Simulation summary

AuCuS (Cmcm, #63) / r²SCAN+D3(BJ) (remark: doubtful: the gap is so narrow that the bands may be crossed or inverted) / theoretical Eg: 0.1 eV
GaAlS2Se (Cm, #8), +2.4% uniaxial strain along [010] / evGW@r²SCAN / theoretical Eg: 3.8 eV